- Li2NaInCl6 in R3, on the lattice of Li2AgInCl6: DD-r2SCANH computed smallest direct gap 7.020 eV
- Sc4InB2S in P-6m2: r2SCAN meta-GGA volume 18 Å³ per atom
- tetragonal CuAg2Pd in I4/mmm: TM density of states within about 0.2 eV of the Fermi level 0.303 states/eV per atom
- orthorhombic AgHS in Aem2, biaxially strained by +1.5% in the (100) plane, cell otherwise fixed: GW (G0W0@PBEsol) computed smallest direct gap 3.727 eV
- monoclinic Sn2GeSeS2 in Cm: DFT-LDA volume 23 Å³ per atom
- rhombohedral In5Ga2As3Bi4 in R3m: HSE06 hybrid DFT computed band gap 0.0 eV
- tetragonal Rb2SeCl4IBr in I4mm, +1.2% (110) biaxial strain: r2SCAN meta-GGA lattice constant a 7.496 Å, lattice constant c 10.39 Å, density 3.405 g/cm³, mean distance to the nearest neighbour 2.762 Å, shortest distance from Se to its first shell of neighbours 2.422 Å, longest distance from Se to its first shell of neighbours 2.767 Å
- cubic KAg3SnSe4 in P-43m: r2SCAN meta-GGA lowest optical phonon at the zone centre (negative if imaginary) 12.31 cm⁻¹, mean electronic relative permittivity 4.847, long-wavelength refractive index (mean over directions) 2.201, birefringence (extraordinary less ordinary index) 0.000
- rhombohedral ZrSc3Mo6Cr2 in R3m: r2SCAN meta-GGA volume 17 Å³ per atom
- trigonal AlSnTe3 in P-31m, biaxially strained by +2% in the (0001) plane, cell otherwise fixed: r2SCAN meta-GGA computed smallest direct gap 0.943 eV
- Cu2InGaS4 in I-4, on the lattice of Cu2InGaSe4: HSE06 hybrid DFT computed band gap 2.4 eV
- rhombohedral Ga5Al2NAs6 in R3m: PET-OMAD-S+D3(BJ) (machine-learned potential) (remark: without LO-TO splitting) top optical phonon 587 cm⁻¹
- trigonal BSe (boron monoselenide) in P-3m1: r2SCAN+D3(BJ) density 4.551 g/cm³, mean distance to the nearest neighbour 1.885 Å, lattice constant a 3.252 Å, mean distance from the Se site to its 3 nearest neighbours 2.090 Å
- Ti2AlN MAX phase: HSE06 hybrid DFT (remark: doubtful: it includes the strain energy of another functional's geometry) energy of formation -1.3 eV per atom
- tetragonal TiWCu in P4/nmm: EAM (force field) shear modulus (Hill average) 72.08 GPa, Young's modulus (Hill average) 185.7 GPa, elastic constant C11 225.0 GPa, elastic constant C12 111.9 GPa, elastic constant C13 114.5 GPa, elastic constant C33 187.1 GPa
- rhombohedral BaSeSO6 in R3, -0.8% (0001) biaxial strain: HSE06+D3 lowest optical phonon at the zone centre (negative if imaginary) 53.20 cm⁻¹
- trigonal Ga3NPAs in P3m1: HSE06 hybrid DFT computed band gap 0.0 eV
- TiAuZnSn in Pmmm: SG4 density of states within about 0.2 eV of the Fermi level 0.462 states/eV per atom, mean Fermi velocity 4.649 10⁵ m/s
- orthorhombic YPb2 in Cmcm, +0.75% (100) biaxial strain: DFT (PBEsol) lowest optical phonon at the zone centre (negative if imaginary) 34.45 cm⁻¹
- orthorhombic Mg2Cd4S5Se in Pmm2: MACE-MPA-0 (machine-learned potential) energy of formation -0.8 eV per atom
- hexagonal Mg2SrBr6 in P-62m: AM05 volume 27 Å³ per atom
- orthorhombic Al5Ge in Cmmm: OFR2 volume 16 Å³ per atom
- ZrNiSi in I4/mmm: TM density of states within about 0.2 eV of the Fermi level 0.690 states/eV per atom
- rhombohedral ordered ReSTe0.75Se0.25 in R3m, -0.5% (0001) biaxial strain: PET-OMat-S (machine-learned potential) (remark: without LO-TO splitting) top optical phonon 439 cm⁻¹
- trigonal HfMoSi2C4 in P3m1, -2% (0001) biaxial strain: SevenNet-l3i5 (machine-learned potential) (remark: without LO-TO splitting) top optical phonon 797 cm⁻¹
- trigonal Sr3S2Te in P-3m1: DFT (PBEsol) static permittivity 12
- cubic ScNi4Cd in F-43m, at the lattice parameters of ScNi4Zn: WC computed band gap 0.0 eV
- monoclinic PdTeIBr in P2_1/m: r2SCAN+D3(BJ) energy of formation -0.5 eV per atom
- orthorhombic YMg5Pd3Zn3 in Imm2: r2SCAN meta-GGA volume 17 Å³ per atom
- orthorhombic AgGa2Al5 in Fmmm: DFT (PBEsol) bulk modulus 78 GPa
- orthorhombic ordered Ga0.75Al0.25As0.25Sb0.75 in Pmm2: r2SCAN meta-GGA computed smallest direct gap 0.646 eV
- orthorhombic NaGaSeTe in I2_12_12_1: DFT (PBEsol) volume 29 Å³ per atom